DFT results

At the r2SCAN + SOC + Boltzmann transport with a constant mean free path level, InAu2Y2 (P4/mbm, no. 127) (at the r2SCAN equilibrium geometry) (remark: not checked against measurements) shows a three-axis-averaged transverse orbital Δρ/ρ(0) at Bℓ = 100 T nm (ℓ the mean free path) of 2.1 %, a three-axis-averaged transverse orbital Δρ/ρ(0) at Bℓ = 1000 T nm (ℓ the mean free path) of 49 %, an orbital contribution to the longitudinal magnetoresistance at Bλ = 100 T nm, averaged over x, y and z of 1.0 % and an orbital contribution to the longitudinal magnetoresistance at Bλ = 1000 T nm, averaged over x, y and z of 14 %.
At the r2SCAN + SOC + Boltzmann transport with a constant mean free path level, BePd3 (Cmcm, no. 63) (structure optimized with r2SCAN, axes chosen so that b > c > a) (remark: not checked against measurements) shows a three-axis-averaged transverse orbital Δρ/ρ(0) at Bℓ = 100 T nm (ℓ the mean free path) of 1.6 %, a three-axis-averaged transverse orbital Δρ/ρ(0) at Bℓ = 1000 T nm (ℓ the mean free path) of 38 %, an orbital contribution to the longitudinal magnetoresistance at Bλ = 100 T nm, averaged over x, y and z of 0.77 % and an orbital contribution to the longitudinal magnetoresistance at Bλ = 1000 T nm, averaged over x, y and z of 15 %.
According to HSE06 + Boltzmann transport with a constant mean free path, Rh3InPbS2 (R-3m) (r2SCAN structure) (remark: not checked against measurements) has a three-axis-averaged transverse orbital Δρ/ρ(0) at Bℓ = 100 T nm (ℓ the mean free path) of 1.4 %, a three-axis-averaged transverse orbital Δρ/ρ(0) at Bℓ = 1000 T nm (ℓ the mean free path) of 79 %, an orbital contribution to the longitudinal magnetoresistance at Bλ = 100 T nm, averaged over x, y and z of 0.21 % and an orbital contribution to the longitudinal magnetoresistance at Bλ = 1000 T nm, averaged over x, y and z of 4.0 %.
According to LAK + Boltzmann transport with a constant mean free path, CuSe2 (Pa-3, no. 205) (at the r2SCAN equilibrium geometry) (remark: not checked against measurements) has a three-axis-averaged transverse orbital Δρ/ρ(0) at Bℓ = 100 T nm (ℓ the mean free path) of 0.74 %, a three-axis-averaged transverse orbital Δρ/ρ(0) at Bℓ = 1000 T nm (ℓ the mean free path) of 24 %, an orbital contribution to the longitudinal magnetoresistance at Bλ = 100 T nm, averaged over x, y and z of 0.30 % and an orbital contribution to the longitudinal magnetoresistance at Bλ = 1000 T nm, averaged over x, y and z of 4.9 %.
At the PBEsol + Boltzmann transport with a constant mean free path level, RhNb (P4/mmm, no. 123) (at the r2SCAN equilibrium geometry) (remark: not checked against measurements; the lattice has imaginary phonons at 295 K in one or more functionals) shows a three-axis-averaged transverse orbital Δρ/ρ(0) at Bℓ = 100 T nm (ℓ the mean free path) of 0.46 %, a three-axis-averaged transverse orbital Δρ/ρ(0) at Bℓ = 1000 T nm (ℓ the mean free path) of 14 %, an orbital contribution to the longitudinal magnetoresistance at Bλ = 100 T nm, averaged over x, y and z of 0.17 % and an orbital contribution to the longitudinal magnetoresistance at Bλ = 1000 T nm, averaged over x, y and z of 6.1 %.
According to LAK + Boltzmann transport with a constant mean free path, Os (P63/mmc, no. 194) (at the r2SCAN equilibrium geometry) (remark: not checked against measurements) has a three-axis-averaged transverse orbital Δρ/ρ(0) at Bℓ = 100 T nm (ℓ the mean free path) of 0.29 %, a three-axis-averaged transverse orbital Δρ/ρ(0) at Bℓ = 1000 T nm (ℓ the mean free path) of 10 %, an orbital contribution to the longitudinal magnetoresistance at Bλ = 100 T nm, averaged over x, y and z of 0.077 % and an orbital contribution to the longitudinal magnetoresistance at Bλ = 1000 T nm, averaged over x, y and z of 2.4 %.
At the LAK + Boltzmann transport with a constant mean free path level, MoZrSi (Pnma, no. 62) (at the r2SCAN equilibrium geometry, lattice constants ordered b < a < c) (remark: not checked against measurements) shows a three-axis-averaged transverse orbital Δρ/ρ(0) at Bℓ = 100 T nm (ℓ the mean free path) of 3.2 %, a three-axis-averaged transverse orbital Δρ/ρ(0) at Bℓ = 1000 T nm (ℓ the mean free path) of 83 %, an orbital contribution to the longitudinal magnetoresistance at Bλ = 100 T nm, averaged over x, y and z of 1.3 % and an orbital contribution to the longitudinal magnetoresistance at Bλ = 1000 T nm, averaged over x, y and z of 26 %.
According to r2SCAN + Boltzmann transport with a constant mean free path, Ga2Pd2La (P4/nmm, no. 129) (at the r2SCAN equilibrium geometry) (remark: not checked against measurements; a lower, magnetic state may exist) has a three-axis-averaged transverse orbital Δρ/ρ(0) at Bℓ = 100 T nm (ℓ the mean free path) of 3.3 %, a three-axis-averaged transverse orbital Δρ/ρ(0) at Bℓ = 1000 T nm (ℓ the mean free path) of 77 %, an orbital contribution to the longitudinal magnetoresistance at Bλ = 100 T nm, averaged over x, y and z of 1.4 % and an orbital contribution to the longitudinal magnetoresistance at Bλ = 1000 T nm, averaged over x, y and z of 21 %.
According to PBEsol + Boltzmann transport with a constant mean free path, η2-AlCu (C2/m, no. 12) (r2SCAN-optimized geometry with lattice parameters b < c < a) (remark: not checked against measurements) has a three-axis-averaged transverse orbital Δρ/ρ(0) at Bℓ = 100 T nm (ℓ the mean free path) of 1.8 %, a three-axis-averaged transverse orbital Δρ/ρ(0) at Bℓ = 1000 T nm (ℓ the mean free path) of 35 %, an orbital contribution to the longitudinal magnetoresistance at Bλ = 100 T nm, averaged over x, y and z of 0.95 % and an orbital contribution to the longitudinal magnetoresistance at Bλ = 1000 T nm, averaged over x, y and z of 18 %.
At the LAK + Boltzmann transport with a constant mean free path level, Ba2Mg17 (R-3m) (r2SCAN structure) (remark: not checked against measurements) shows a three-axis-averaged transverse orbital Δρ/ρ(0) at Bℓ = 100 T nm (ℓ the mean free path) of 11 %, a three-axis-averaged transverse orbital Δρ/ρ(0) at Bℓ = 1000 T nm (ℓ the mean free path) of 210 %, an orbital contribution to the longitudinal magnetoresistance at Bλ = 100 T nm, averaged over x, y and z of 6.0 % and an orbital contribution to the longitudinal magnetoresistance at Bλ = 1000 T nm, averaged over x, y and z of 64 %.
At the r2SCAN + Boltzmann transport with a constant mean free path level, Sn3Zr5P (P63/mcm, no. 193) (at the r2SCAN equilibrium geometry) (remark: not checked against measurements) shows a three-axis-averaged transverse orbital Δρ/ρ(0) at Bℓ = 100 T nm (ℓ the mean free path) of 4.8 %, a three-axis-averaged transverse orbital Δρ/ρ(0) at Bℓ = 1000 T nm (ℓ the mean free path) of 96 %, an orbital contribution to the longitudinal magnetoresistance at Bλ = 100 T nm, averaged over x, y and z of 2.3 % and an orbital contribution to the longitudinal magnetoresistance at Bλ = 1000 T nm, averaged over x, y and z of 30 %.
At the HSE06 + Boltzmann transport with a constant mean free path level, Ba3Al5 (P63/mmc) (r2SCAN structure) (remark: not checked against measurements) shows a three-axis-averaged transverse orbital Δρ/ρ(0) at Bℓ = 100 T nm (ℓ the mean free path) of 3.1 %, a three-axis-averaged transverse orbital Δρ/ρ(0) at Bℓ = 1000 T nm (ℓ the mean free path) of 49 %, an orbital contribution to the longitudinal magnetoresistance at Bλ = 100 T nm, averaged over x, y and z of 1.6 % and an orbital contribution to the longitudinal magnetoresistance at Bλ = 1000 T nm, averaged over x, y and z of 20 %.